First-principles data

gaseous InMe2(iPr-amd), name: (N,N'-diisopropylacetamidinato)dimethylindium | ωB97X-D3(BJ) | net Hirshfeld charge on the In atom: 0.54 e | Hirshfeld charge q(CH3) of each methyl ligand: -0.20 e | Hirshfeld charge on the N,N'-diisopropylacetamidinato ligand: -0.13 e